Computed values

## C14H12Br4Hg2N4 in P-1
r2SCAN+rVV10 results
volume: 13.0 Å³ per atom